First-principles data

[r²SCAN+rVV10] La2Sn3Bi3 in Pmmm: real permittivity ε′ at 633 nm = -11, imaginary permittivity ε″ at 633 nm = 22